InP, tin–hydrogen complex (Sn_In–H_i), q = 0, C3v | HSE06 at r²SCAN's lattice | defect bond length d_H-P from a single-k-point calculation in the 64-site supercell 1.441 Å